According to transition-state theory on rev-vdW-DF2//r2SCAN+rVV10, the reaction O-H* + MoO2Cl2 → O-MoO2Cl* + HCl at a full inhibitor layer of acetic acid (bound by AcOH + OH* → C2H3O2* + H2O; 3.4 per nm²) on amorphous SiO2 with 4.1 OH/nm² (in-plane cell area 1.45 nm², pressure of the gas 10 Pa) (remark: not checked against measurements; one patch of a glass that a learned potential made; the slab has a lower form; with estimated vibrations) has a log10 of the site-normalised net rate (s⁻¹) at 250 °C, parallel reactions not considered of -8.2, a log10 of the site-normalised net rate (s⁻¹) at 400 °C, parallel reactions not considered of -6.5 and a log10 of the site-normalised net rate (s⁻¹) at 550 °C, parallel reactions not considered of -5.4.